Computed values

| Compound | Symmetry | Functional | Remark | Highest phonon wavenumber at q = 0 (without LO–TO splitting) [cm^-1] |
|---|---|---|---|---|
| PrNiIn | P-62m | r2SCAN | without LO-TO splitting | 181 |
| Ga₇Ni₃ | Im-3m | r2SCAN | without LO-TO splitting | 289 |
| PtTe₂S₆ | C2/m | r²SCAN+rVV10 | without LO-TO splitting | 352 |
| SnSr₂SeS₃ | Ama2 | r²SCAN+rVV10 | without LO-TO splitting | 358 |
| LaYO₄ | Cm | r2SCAN | without LO-TO splitting | 853 |
| barium manganese tetrafluoride | Cmc2₁ | PBEsol+U | without LO-TO splitting | 435 |
| Ca₆GeO₈ | Fm-3m | r2SCAN | without LO-TO splitting | 535 |
| AlMgLa₃S₇ | P6₃ | r2SCAN | without LO-TO splitting | 475 |
| Bi₅SrO₉ | P1 | r²SCAN+rVV10 | without LO-TO splitting | 655 |
| RbBiS₄C₄N₄ | P2₁2₁2 | r2SCAN | without LO-TO splitting | 2106 |
| BaLu6Ge7O24 | P21/m | r2SCAN | without LO-TO splitting | 957 |
| LaAlP₂O₈ | P-3 | r2SCAN | without LO-TO splitting | 1130 |